HCOOH* decomposition to CHOH* + O* over Ir(111) in the presence of coadsorbed ethylcyclopentadienyl (EtCp) at 1.9 nm⁻², A = 1.61 nm² / harmonic transition-state theory on RPBE//rev-vdW-DF2 (remark: any barrier to entering the layer is left out) / log10 of the reaction probability per collision from the gas (300 °C, if the layer doesn't block it): -18.7
reaction SiHCl3* → SiHCl2* + Cl* on Si-terminated NbSi2(10-12) precovered with 7.8 CH3 per nm², A = 1.53 nm² / harmonic transition-state theory on rev-vdW-DF2 (remark: this method missed its lab check on clean surfaces' barriers; the barrier may be too high, as the path starts above the reactants' lowest state; the surface itself rearranges; the layer rearranges into a higher form than its reference, and a lower one may exist; may include a further rebuilding of the surface; the barrier may be too low, as DFT didn't follow the whole path) / log10 of the reaction probability per collision from the gas (300 °C, if the layer doesn't block it): -22.1
MoO2Cl2* dissociation into MoOCl2* and O* on the Si-terminated (112) surface of tetragonal MoSi2 with 4.8 preadsorbed Cl atoms per nm², A = 1.24 nm² / harmonic transition-state theory on rev-vdW-DF2 (remark: this method missed its lab check on clean surfaces' barriers; the saddle has no imaginary mode on a rigid slab; the surface itself rearranges; the layer rearranges into a higher form than its reference, and a lower one may exist; may be too fast, as any rise to the separated fragments isn't counted) / log10 of the reaction probability per collision from the gas (300 °C, if the layer doesn't block it): 0.0
reaction Ru(C6H6)(chd)* → Ru(cyclo[CH2CHCHCHCHCH])(C6H6)* + H* on Ru(0001) precovered with 7.5 CO per nm², 1.59 nm² cell, chd: 1,3-cyclohexadiene / harmonic transition-state theory on optB88-vdW//rev-vdW-DF2 (remark: the same calculation in rev-vdW-DF2 missed its lab check on clean surfaces' barriers; any barrier to entering the layer is left out; may be too fast, as any rise to the separated fragments isn't counted) / log10 of the reaction probability per collision from the gas (300 °C, if the layer doesn't block it): 0.0
*N2O → *NO + *N on CH2CHCHCH2*-precovered Mo(110), 1.8 CH2CHCHCH2* nm⁻², A = 1.12 nm² / harmonic transition-state theory on r2SCAN+rVV10//rev-vdW-DF2 (remark: the same calculation in rev-vdW-DF2 missed its lab check on clean surfaces' barriers; the layer has a lower arrangement that the search missed; the layer rearranges into a higher form than its reference, and a lower one may exist) / log10 of the reaction probability per collision from the gas (300 °C, if the layer doesn't block it): 0.0
reaction Rh(acac)(cod)* → Rh(cyclo[CH2CH2CHCHCH2CHCHCH])(acac)* + H* on Rh(111) precovered with 5.7 NH per nm², 1.57 nm² cell, acac: acetylacetonate, cod: 1,5-cyclooctadiene / harmonic transition-state theory on optB88-vdW//rev-vdW-DF2 (remark: the same calculation in rev-vdW-DF2 missed its lab check on clean surfaces' barriers; any barrier to entering the layer is left out; may be too fast, as any rise to the separated fragments isn't counted) / log10 of the reaction probability per collision from the gas (300 °C, if the layer doesn't block it): -9.3
MoOCl4(ads) → MoOCl3(ads) + Cl(ads) on Mo3Si(110) (Si termination, I precoverage 5.2 nm⁻²), A = 1.35 nm² / harmonic transition-state theory on r2SCAN+rVV10//rev-vdW-DF2 (remark: the same calculation in rev-vdW-DF2 missed its lab check on clean surfaces' barriers; any barrier to entering the layer is left out; only an estimate, as no saddle converged; may be too fast, as any rise to the separated fragments isn't counted) / log10 of the reaction probability per collision from the gas (300 °C, if the layer doesn't block it): 0.0
decomposition of adsorbed HCl to Cl and H adatoms on Si-terminated tetragonal-phase WSi2(112) already carrying 7.2 N adatoms per square nanometer, A = 1.24 nm² / harmonic transition-state theory on optB88-vdW//rev-vdW-DF2 (remark: the same calculation in rev-vdW-DF2 missed its lab check on clean surfaces' barriers; the saddle has no imaginary mode on a rigid slab; the surface itself rearranges; any barrier to entering the layer is left out) / log10 of the reaction probability per collision from the gas (300 °C, if the layer doesn't block it): -0.5
the reaction Ni(acac)2* → Ni(CH3C(O)CC(CH3)O)(acac)* + H* on Al/Ni-terminated NiAl(110) precovered with 1.8 CH3CH(CH2)CH3 per nm², 1.64 nm² cell, acac: acetylacetonate / harmonic transition-state theory on RPBE//rev-vdW-DF2 (remark: any barrier to entering the layer is left out; may be too fast, as any rise to the separated fragments isn't counted) / log10 of the reaction probability per collision from the gas (300 °C, if the layer doesn't block it): -29.6
the reaction SiH2I2* → SiH2I* + I* on Si-terminated NiSi2(111) precovered with 5.2 CH2CHCH2 per nm², 1.15 nm² cell / harmonic transition-state theory on r2SCAN+rVV10//rev-vdW-DF2 (remark: the same calculation in rev-vdW-DF2 missed its lab check on clean surfaces' barriers; the layer has a lower arrangement that the search missed; the barrier may be too high, as the path starts above the reactants' lowest state; the surface itself rearranges; the layer rearranges into a higher form than its reference, and a lower one may exist; the search may have missed a lower arrangement of the layer; only an estimate, as no saddle converged) / log10 of the reaction probability per collision from the gas (300 °C, if the layer doesn't block it): -15.4
reaction SiH3N(CH3)2* → SiH2N(CH3)2* + H* on Ni-terminated δ-Ni2Si(100) (axes b < a < c) precovered with 5.7 Cl per nm², A = 1.05 nm² / harmonic transition-state theory on rev-vdW-DF2 (remark: this method missed its lab check on clean surfaces' barriers; the layer rearranges into a higher form than its reference, and a lower one may exist; may be too fast, as any rise to the separated fragments isn't counted) / log10 of the reaction probability per collision from the gas (300 °C, if the layer doesn't block it): 0.0
SiH2I2(ads) → SiHI2(ads) + H(ads) on TaSi2(10-12) (Si termination, Cl precoverage 9.2 nm⁻²), A = 1.53 nm² / harmonic transition-state theory on r2SCAN+rVV10//rev-vdW-DF2 (remark: the same calculation in rev-vdW-DF2 missed its lab check on clean surfaces' barriers; the layer has a lower arrangement that the search missed; the surface itself rearranges; counts from the reactant's rearranged layer; the top may be too high, as its layer is in a higher form than the reactant's; may include a further rebuilding of the surface; the layer is metastable) / log10 of the reaction probability per collision from the gas (300 °C, if the layer doesn't block it): -21.1
AlI3* → AlI2* + I* on an Al3Sc(111) slab (Al/Sc-terminated) with a preadsorbed Cp coverage of 3.0 nm⁻², A = 2.03 nm² / harmonic transition-state theory on optB88-vdW//rev-vdW-DF2 (remark: the same calculation in rev-vdW-DF2 missed its lab check on clean surfaces' barriers; may include a further rebuilding of the surface; any barrier to entering the layer is left out; may be too fast, as any rise to the separated fragments isn't counted) / log10 of the reaction probability per collision from the gas (300 °C, if the layer doesn't block it): 0.0
reaction Pt(CH2CHCH2)2* → Pt(CH2CHCH2)(CH2CHCH)* + H* on Si-terminated PtSi(011) (axes b < a < c) precovered with 3.8 CH2CHCH2 per nm², A = 1.58 nm² / harmonic transition-state theory on RPBE//rev-vdW-DF2 (remark: the layer rearranges into a higher form than its reference, and a lower one may exist; any barrier to entering the layer is left out; may be too fast, as any rise to the separated fragments isn't counted) / log10 of the reaction probability per collision from the gas (300 °C, if the layer doesn't block it): -15.8
Si3H8(ads) → SiH3SiH2SiH2(ads) + H(ads) on Si-terminated RhSi(011), MnP structure with axes b < a < c, at an F precoverage of 10.1 nm⁻², A = 1.58 nm² / harmonic transition-state theory on rev-vdW-DF2 (remark: this method missed its lab check on clean surfaces' barriers; the layer has a lower arrangement that the search missed; the surface itself rearranges; counts from the reactant's rearranged layer; may include a further rebuilding of the surface; a lower path, on which other bonds change too, may exist; the barrier may be too low, as DFT didn't follow the whole path; any barrier to entering the layer is left out; DFT didn't follow the whole path) / log10 of the reaction probability per collision from the gas (300 °C, if the layer doesn't block it): 0.0